DFT results

Pb3Ba (R-3m, no. 166), (0001)-oriented surface, 22.9 Å film by DFT-LDA (remark: doubtful: it includes the strain energy of another functional's geometry) => surface energy γ 0.48 J m-2
Sn2V (I4/mcm, no. 140), (101)-oriented surface, 10.3 Å film by r2SCAN meta-GGA => surface energy γ 0.93 J m-2
MoLuRa2O6 (Fm-3m, no. 225), (110)-oriented surface, 5.9 Å film by HISS (remark: doubtful: it includes the strain energy of another functional's geometry) => surface energy γ 1.18 J m-2
LiTiTe2 (P-3m1), (11-20) surface, 9.7 Å film by DFT-LDA (remark: doubtful: it includes the strain energy of another functional's geometry) => surface energy γ 0.59 J m-2
Fe3Pt4Ni2 (C2/m), (100) surface, 7.8 Å film by r²SCAN+rVV10 (remark: doubtful: it includes the strain energy of another functional's geometry) => surface energy γ 2.49 J m-2
SrMgPdAg (R3m), (11-20) surface, 4.6 Å film by r2SCAN meta-GGA => surface energy γ 0.80 J m-2
GaSrP (Pnma, no. 62), (100)-oriented surface, 10.8 Å film by DFT (PBEsol) => surface energy γ 1.01 J m-2
Ir2Mg2Sr (I4/mmm, no. 139), (100)-oriented surface, 10.9 Å film by N12 => surface energy γ 1.31 J m-2
AgBS2 (C2/c, no. 15), (001)-oriented surface, 11.6 Å film by LAK (remark: doubtful: it includes the strain energy of another functional's geometry) => surface energy γ 0.32 J m-2
GaNi4Pt4 (I4/mmm, no. 139), (100)-oriented surface, 7.8 Å film by PET-OMat-S (machine-learned potential) => surface energy γ 2.18 J m-2
SrBaGe3 (Cmcm, no. 63), (100)-oriented surface, 9.7 Å film by r2SCAN meta-GGA => surface energy γ 0.83 J m-2
RuSc4Mg3 (P4/mmm, no. 123), (110)-oriented surface, 4.5 Å film by HSE06 hybrid DFT (remark: doubtful: it includes the strain energy of another functional's geometry) => surface energy γ 1.22 J m-2